Computed values

HSE06 + transition-state theory with a kT/h prefactor predicts that a normal Si-Si bond near the SiO2/Si0.25Ge0.75(001) interface (relaxed Si0.25Ge0.75) (0.7 Å into the Si0.25Ge0.75 from interface 2, total charge 0, reaction: Si-Si + NH3 → Si-NH2 + H-Si) (remark: one path at one site in one model; an end point may not be fully relaxed; more than one step, with one saddle converged; not checked against measurements) has a log10(k_reverse [s⁻¹]) at 125 °C, incl. ZPE of -13.3 and a log10(k_reverse [s⁻¹]) at 400 °C, incl. ZPE of -2.4.
r2SCAN predicts that Zn diffusing by the vacancy mechanism in ZrSi2 (zirconium disilicide) in Cmcm (Si-site substitution with a V_Si partner, c < a < b setting) has a QTAIM (Bader) net atomic charge of Zn at the saddle point of -0.54 e, a m_Zn at the TS of 0 μ_B, a relaxation volume ΔV_rel at the transition state of 1.1 Å3, a shortest Zn–Si separation in the transition-state geometry of 2.39 Å and a shortest Zn–Zr separation in the transition-state geometry of 2.74 Å.
RPBE//r2SCAN+rVV10 gives the reaction Cu* + Cl* + 2 PEt3(g) → Cu vacancy + CuCl(PEt3)2(g) at a top Cu atom (originally bonded to 3 Cl) on (110) surface of CuCl (periodic surface cell, 1.60 nm² in area) (remark: not checked against measurements; the whole slab distorted, so it may not be the real surface) a ΔE_rxn per atom removed (overall reaction) of -0.95 eV.
r2SCAN predicts that Co in Fm-3m (in tension along [100], other stresses relaxed) (remark: not checked against measurements; in PBEsol an instability sets in before the peak) has a nominal tensile strain at the stress maximum of 42.5 %.
harmonic transition-state theory on r2SCAN+rVV10//rev-vdW-DF2 predicts that the reaction Ti(CH3CH(CH3)O)4* → Ti(CH3CH(CH2)O)(CH3CH(CH3)O)3* + H* on Si/Ti-terminated C54-TiSi2(131) (axes a < b < c) (remark: the same calculation in rev-vdW-DF2 missed its lab check on barriers) has a log10(k1/s⁻¹), forward step, T = 200 °C of -1.4, a log10(k1/s⁻¹), forward step, T = 300 °C of 0.9, a log10(k1/s⁻¹), forward step, T = 400 °C of 2.6, a log₁₀(k_−1/s⁻¹), reverse step, per site with θ = 1 for each reacting adsorbate, T = 300 °C of 2.7 and a log10 of the reaction probability per incident gas molecule at 300 °C of 0.0.
r2SCAN + T-matrix and Boltzmann transport gives C-site vanadium in 3C-carborundum in F-43m (defect charge +1, 2S = 2, off-center V (vacancy-interstitial-like geometry), phonon-carrier scattering not included) (remark: this method missed its lab check on dopants that give free carriers; the defect's scattering is probably a little low; leaves out scattering by the defect's spin or reorientation; may not be converged in the phonon mesh) a defect concentration giving ΔκL/κL,0 = −10% at 300 K of 1.6e+18 cm^-3 and a defect concentration giving ΔκL/κL,0 = −50% at 300 K of 3.1e+19 cm^-3.
ωB97M-V//r2SCAN+rVV10 predicts that the reaction Sr* + 2 F* + 2 CF3COOH(g) → Sr vacancy + Sr(CF3COO)2(g) + 2 HF(g) at a top Sr atom (originally bonded to 7 F) on (111) surface of SrF2 (periodic surface cell, 1.29 nm² in area) (remark: r2SCAN+rVV10 missed its lab check on which materials etch) has a ΔE_rxn per atom removed (overall reaction) of 5.70 eV.
HISS gives a vacancy of Ti in anatase TiO2 in I41/amd (net spin 1 μB at charge -3 and 0 μB at charge -4) (remark: one charge is never the lowest (negative U)) a total mass-weighted distortion ΔQ (-3/-4) of 2.48 amu^½ Å and a largest single-atom relaxation between charge states -3 and -4 of 0.21 Å.
r2SCAN ΔSCF on HSE06 geometries gives a Si atom (bonded to 1 O at 1.65 Å and 3 Si at 2.37 to 2.49 Å; 1.3 Å from the defect's centre; 0.4 Å into the Si from the Si/SiO2 interface at the channel's upper face) at an O vacancy (charge 0; 0.1 Å into the amorphous SiO2 from the Si/SiO2 interface at the channel's upper face) in a stack of Si(001)/SiO2/Hf0.5Zr0.5O2 stack (remark: atoms' shifts narrowly missed their lab check; one small model of the interface; the frozen core made Si's shifts 12% too large in test molecules) a ΔEB(Si 2p) referenced to the mean EB inside the Si without the defect of 1.19 eV.
HSE06 gives Ta on Hf's site next to Y on Zr's site in HfZrO4 in Pc (polar orthorhombic phase, Hf and Zr in alternate (001) planes, charge +1, spin 1/2, about C1 symmetry, nucleus: O with 2 Hf at 2.11 to 2.16 Å, 1 Y at 2.38 Å and 1 O at 2.39 Å, with the most spin) (remark: a lower, rearranged state exists) an oxygen-17 hyperfine interaction tensor eigenvalue closest to zero of 52.6 MHz, an intermediate-magnitude principal value of the ¹⁷O hyperfine tensor of 54.0 MHz, a ¹⁷O HFC principal value Aii (greatest in magnitude) of -258 MHz and a core contribution to the ¹⁷O Fermi contact term of 88.8 MHz.
HISS predicts that one H bound in an O vacancy of amorphous InGaSnZnO (atomic ratio In:Ga:Sn:Zn = 2:1:1:2) (averaged across sites) (remark: a learned potential made the glass; not checked against measurements; leaves out levels buried in the valence band, so may be too shallow; some of its traps are shallow in r2SCAN, and may ionise in a larger cell) has an occupied defect Kohn–Sham eigenvalue relative to the CBM, charge -1 of -1.30 eV.
r2SCAN+rVV10 gives initially bare m-WO3(001) after adsorption of 1.8 HCl/nm² (periodic surface cell, 1.08 nm² in area) (remark: from a provisional projection) an average Cl–W ICOHP of added Cl bonded to 1 W of -4.85 eV and an average Cl–W ICOBI of added Cl atoms coordinated to 1 W of 0.82.